formula	system	theory	remark	Φn(P away from electrode) − Φn(P toward electrode) [eV]
ferroelectric Pca2_1 Hf0.5Zr0.5O2(001) film sandwiched between Mo(110) electrodes under short-circuit conditions	8 cation planes thick, ordered alloy, bcc Mo strained to fit the film, abrupt single-domain model, polarization counted from cubic fluorite, with 1/2 O added for each outermost cation at its top interface, at the bottom electrode	PBEsol on r2SCAN+rVV10 geometries	the same calculation in r2SCAN+rVV10 missed its lab check; includes any change in the interface's bonding	0.06
ferroelectric Pca2_1 HfO2(001) film sandwiched between Mo(110) electrodes under short-circuit conditions	8 cation planes thick, bcc Mo strained to fit the film, abrupt single-domain model, polarization counted from cubic fluorite, with 1/2 N added for each outermost cation at its top interface, at the top electrode	RPBE on r2SCAN+rVV10 geometries	the same calculation in r2SCAN+rVV10 missed its lab check; includes any change in the interface's bonding	0.07
short-circuited TiN(111)/ZrO2(001)/TiN(111) capacitor with a polar Pca2_1 film and Ti-terminated electrodes	8 cation planes thick, rock-salt TiN strained to fit the film, abrupt single-domain model, polarization counted from cubic fluorite, with 1/2 H added for each outermost cation at its top interface, at the top electrode	LDA on r2SCAN+rVV10 geometries	the same calculation in r2SCAN+rVV10 missed its lab check; a band edge is near the Fermi level in r2SCAN+rVV10, so carriers may spill into the film; electrons in the film probably pin an interface's barrier; includes any change in the interface's bonding	0.09
ferroelectric Pca2_1 Hf0.5Zr0.5O2(111) film sandwiched between Ru(0001) electrodes under short-circuit conditions	6 cation planes thick, ordered alloy, hcp Ru strained to fit the film, abrupt single-domain model, polarization counted from cubic fluorite, with Mg in place of all the outermost cations and 1 O removed for each outermost cation at its top interface, at the top electrode	PBEsol on r2SCAN+rVV10 geometries	the same calculation in r2SCAN+rVV10 missed its lab check; includes any change in the interface's bonding	0.55
ferroelectric Pca2_1 HfO2(111) film sandwiched between Ru(0001) electrodes under short-circuit conditions	6 cation planes thick, hcp Ru strained to fit the film, abrupt single-domain model, polarization counted from cubic fluorite, with 1 O added for each outermost cation at its top interface, at the top electrode	PBEsol with a finer k-mesh on r2SCAN+rVV10 geometries	the same calculation in r2SCAN+rVV10 missed its lab check; includes any change in the interface's bonding	-0.11
shorted capacitor of wurtzite Al0.67Sc0.33N (0001) on Pt(111) and under Hf-ended HfN(111)	8 cation planes thick, ordered alloy with zigzag chains of the rarer cation, fcc Pt and rock-salt HfN strained to fit the film, abrupt single-domain model, at the top electrode	LDA on r2SCAN+rVV10 geometries	the same calculation in r2SCAN+rVV10 missed its lab check; a band edge may be pinned at the Fermi level; includes any change in the interface's bonding	0.52
(0001)-oriented wurtzite Al0.86Sc0.14N between short-circuited nitrogen-terminated NbN(111) electrodes	8 cation planes thick, ordered alloy with zigzag chains of the rarer cation, rock-salt NbN strained to fit the film, single domain	TASK on r2SCAN+rVV10 geometries	the same calculation in r2SCAN+rVV10 missed its lab check; an electrode reconstructed; an interface reacted; includes any change in the interface's bonding	0.57
MFM capacitor at 0 V (ferroelectric: Pca21 Hf0.5Zr0.5O2 (111), both electrodes: Rh (111))	6 cation planes thick, ordered alloy, fcc Rh strained to fit the film, abrupt single-domain model, polarization counted from cubic fluorite, with 1 O added for each outermost cation at its top interface, at the bottom electrode	PBEsol on r2SCAN+rVV10 geometries	the same calculation in r2SCAN+rVV10 missed its lab check; includes any change in the interface's bonding	0.01
a shorted capacitor of wurtzite AlN (0001) between Ti-ended TiN(111) electrodes	8 cation planes thick, rock-salt TiN strained to fit the film, abrupt single-domain model, with 1/3 N removed for each outermost cation at its top interface, at the top electrode	LDA on r2SCAN+rVV10 geometries	the same calculation in r2SCAN+rVV10 missed its lab check; sensitive to spin; includes any change in the interface's bonding	-0.64
a shorted capacitor of polar (Pca21) Hf0.5Zr0.5O2 (001) on Ti-ended TiN(111) and under Nb-ended NbN(111)	8 cation planes thick, ordered alloy, rock-salt TiN and rock-salt NbN strained to fit the film, abrupt single-domain model, polarization counted from cubic fluorite, at the top electrode	spin-polarized r2SCAN+rVV10 on geometries relaxed without spin	the same calculation in r2SCAN+rVV10 missed its lab check; an electrode reconstructed; electrons in the film probably pin an interface's barrier; includes any change in the interface's bonding	0.67
ferroelectric Pca2_1 HfO2(001) film sandwiched between W(110) electrodes under short-circuit conditions	8 cation planes thick, bcc W strained to fit the film, abrupt single-domain model, polarization counted from cubic fluorite, with 1/2 O added and 1/2 H added for each outermost cation at its top interface, at the bottom electrode	LDA on r2SCAN+rVV10 geometries	the same calculation in r2SCAN+rVV10 missed its lab check; includes any change in the interface's bonding	-0.50
a shorted capacitor of polar (Pca21) HfO2 (001) between B-ended TiB2(0001) electrodes	8 cation planes thick, AlB2-type TiB2 strained to fit the film, abrupt single-domain model, polarization counted from cubic fluorite	PBEsol with a finer k-mesh on r2SCAN+rVV10 geometries	the same calculation in r2SCAN+rVV10 missed its lab check; includes any change in the interface's bonding	-0.81